DFT results

Calculations on AgCdTaS4 [I222] with r²SCAN+rVV10 yield an E_f of -0.70 eV per atom.